zinc blende AlN with Zn on 25% of the cation sites and Ta on 12.5% of the cation sites, stress-free, one quasi-random Al30Zn12Ta6N48 cell by DFT-r2SCAN (remark: not checked against measurements) => energy relative to the wurtzite phase 62.7 meV per formula unit
Sc-doped rocksalt GaN with 33.3% of the cation sites substituted, cell and ions relaxed to zero stress, single Ga32Sc16N48 SQS cell by DFT-PBEsol (remark: the same calculation in r2SCAN+rVV10 missed its lab check) => energy relative to the wurtzite phase 305.8 meV per formula unit
rock salt GaN with Zn on 4.17% of the cation sites and Si on 4.17% of the cation sites, stress-free, one quasi-random Ga44Zn2Si2N48 cell by DFT (LDA) (remark: the same calculation in r2SCAN+rVV10 missed its lab check) => energy relative to the wurtzite phase 863.2 meV per formula unit
zincblende AlN with 12.5% Zr and 4.17% charge-compensating vacancies on the cation sublattice, cell and ions relaxed to zero stress, single Al40Zr6N48 SQS cell by HSE06 on r2SCAN+rVV10 geometries (remark: not checked against measurements) => energy relative to the wurtzite phase 92.0 meV per formula unit
rock salt Al0.67Sc0.33N with Mg on 8.33% of the cation sites and O on 8.33% of the anion sites, stress-free, one quasi-random Al28Sc16Mg4N44O4 cell by HSE06 on r2SCAN+rVV10 geometries (remark: the same calculation in r2SCAN+rVV10 missed its lab check) => energy relative to the wurtzite phase 88.2 meV per formula unit
rock salt Al0.83Sc0.17N with In on 2.08% of the cation sites, stress-free, one quasi-random Al39Sc8InN48 cell by DFT-r2SCAN (remark: the same calculation in r2SCAN+rVV10 missed its lab check) => energy relative to the wurtzite phase 272.1 meV per formula unit
zinc blende AlN with Sc on 25% of the cation sites, stress-free, one quasi-random Al36Sc12N48 cell by DFT (LDA) (remark: not checked against measurements) => energy relative to the wurtzite phase 106.5 meV per formula unit
layered hexagonal (held flat) GaN with Er on 33.3% of the cation sites, stress-free, one quasi-random Ga32Er16N48 cell by r2SCAN+rVV10 (remark: not checked against measurements) => energy relative to the wurtzite phase 250.3 meV per formula unit
zinc blende GaN doped with 41.7% Y on the cation sites, cell and ions relaxed to zero stress, single Ga28Y20N48 SQS cell by DFT (LDA) (remark: not checked against measurements) => energy relative to the wurtzite phase 78.8 meV per formula unit
layered hexagonal (held flat) Al0.75Sc0.25N with In on 16.7% of the cation sites, stress-free, one quasi-random Al28Sc12In8N48 cell by DFT-PBEsol (remark: not checked against measurements) => energy relative to the wurtzite phase 141.8 meV per formula unit
Sc-doped layered hexagonal AlN (37.5% of cation sites, layers held flat), cell and ions relaxed to zero stress, single Al30Sc18N48 SQS cell by DFT-r2SCAN (remark: not checked against measurements) => energy relative to the wurtzite phase 66.5 meV per formula unit
planar-constrained hexagonal h-GaN doped with Si on 6.25% of cation sites and charge-balanced by 2.08% cation vacancies, cell and ions relaxed to zero stress, single Ga44Si3N48 SQS cell by r2SCAN+rVV10 (remark: not checked against measurements) => energy relative to the wurtzite phase 459.8 meV per formula unit
zinc blende AlN doped with 25% Er on the cation sites, cell and ions relaxed to zero stress, single Al36Er12N48 SQS cell by HSE06 on r2SCAN+rVV10 geometries (remark: not checked against measurements) => energy relative to the wurtzite phase 116.8 meV per formula unit
Ca/Zr co-substituted Al0.75Sc0.25N in the layered hexagonal phase, kept flat, with cation-site fractions of 2.08% and 2.08%, respectively, cell and ions relaxed to zero stress, single Al34Sc12ZrCaN48 SQS cell by DFT-PBEsol (remark: not checked against measurements) => energy relative to the wurtzite phase 74.9 meV per formula unit
Er-doped layered hexagonal GaN (41.7% of cation sites, layers held flat), cell and ions relaxed to zero stress, single Ga28Er20N48 SQS cell by r2SCAN+rVV10 (remark: not checked against measurements) => energy relative to the wurtzite phase 183.8 meV per formula unit
zincblende Al0.75Sc0.25N with 6.25% Zr and 2.08% charge-compensating vacancies on the cation sublattice, cell and ions relaxed to zero stress, single Al32Sc12Zr3N48 SQS cell by r2SCAN+rVV10 (remark: not checked against measurements) => energy relative to the wurtzite phase 137.7 meV per formula unit
zinc blende Al0.75Sc0.25N with Mg on 18.8% of the cation sites and compensating vacancies on 6.25% of the N sites, stress-free, one quasi-random Al27Sc12Mg9N45 cell by DFT-r2SCAN (remark: not checked against measurements) => energy relative to the wurtzite phase 126.7 meV per formula unit
zinc blende GaN, σij = 0 for all components by r2SCAN+rVV10 (remark: not checked against measurements) => energy relative to the wurtzite phase 13.7 meV per formula unit
Mg-doped layered hexagonal ZnO (33.3% of cation sites, layers held flat), cell and ions relaxed to zero stress, single Zn32Mg16O48 SQS cell by r2SCAN+rVV10 (remark: not checked against measurements) => energy relative to the wurtzite phase 42.2 meV per formula unit
zinc blende Al0.75Sc0.25N doped with 4.17% In on the cation sites, cell and ions relaxed to zero stress, single Al34Sc12In2N48 SQS cell by DFT (LDA) (remark: not checked against measurements) => energy relative to the wurtzite phase 92.4 meV per formula unit
rs-Al0.67Sc0.33N with 4.17 cation% Ca and 4.17 cation% Si, cell and ions relaxed to zero stress, single Al28Sc16Si2Ca2N48 SQS cell by DFT-PBEsol (remark: the same calculation in r2SCAN+rVV10 missed its lab check) => energy relative to the wurtzite phase 62.8 meV per formula unit
Mg/Zr co-substituted GaN in the layered hexagonal phase, kept flat, with cation-site fractions of 8.33% and 8.33%, respectively, cell and ions relaxed to zero stress, single Ga40Mg4Zr4N48 SQS cell by HSE06 on r2SCAN+rVV10 geometries (remark: not checked against measurements) => energy relative to the wurtzite phase 340.5 meV per formula unit
rs-AlN with 4.17 cation% Ca and 4.17 cation% Si, cell and ions relaxed to zero stress, single Al44Ca2Si2N48 SQS cell by DFT-PBEsol (remark: the same calculation in r2SCAN+rVV10 missed its lab check) => energy relative to the wurtzite phase 250.5 meV per formula unit
Ga-doped layered hexagonal Al0.67Sc0.33N (33.3% of cation sites, layers held flat), cell and ions relaxed to zero stress, single Sc16Al16Ga16N48 SQS cell by DFT (LDA) (remark: not checked against measurements) => energy relative to the wurtzite phase 116.5 meV per formula unit